Calculated properties

* NiSi (MnP-type), (111) twin boundary, P on Ni site, 1 solute atom per 1.14 nm²: DFT (r2SCAN) (remark: not checked against measurements) minimum segregation energy over all sites, relative to a substitutional site in bulk NiSi (negative if bound) -1.47 eV
* Si-site B substitution at the coincidence interface joining Pnma NiSi(010) to Ta-terminated WC-type TaN(0001), solute at the most compressed of the Si sites, 1.42 nm² of interface per solute, matching 5:19 surface unit cells, rotated 7.4°, TaN at 3.5% and -3% strain: DFT (r2SCAN) (remark: not checked against measurements; an idealized interface, with no sites tried inside the TaN) solute binding energy relative to a substitutional site in bulk NiSi, negative if bound -0.52 eV